First-principles data

CdK4P2 [R-3m] / GW (G₀W₀@r2SCAN) / theoretical smallest direct gap: 2.06 eV / Z factor at the valence band edge: 0.72 / quasiparticle renormalization factor Z at the CBM: 0.79 / theoretical fundamental gap including spin–orbit effects: 1.97 eV / theoretical smallest direct gap including spin–orbit coupling (SOC): 2.04 eV
Ti5Sn3O [P63/mcm] / r2SCAN / mean atoms-in-molecules (AIM) basin volume for Ti: 11.7 Å3 / mean atoms-in-molecules (AIM) basin volume for Sn: 26.8 Å3 / mean atoms-in-molecules (AIM) basin volume for O: 10.9 Å3